Computed values

[B3LYP-D4/C-PCM with no outer waters] water-solvated [Au(NH2OH)(OH)] complex, linear, singlet, ligand bound by 1 amine N, protonated at O on N; ligand, in any protonation state: hydroxylamine: Au–N(amine) bond length = 2.066 Å, Au–O(hydroxide) bond distance = 2.005 Å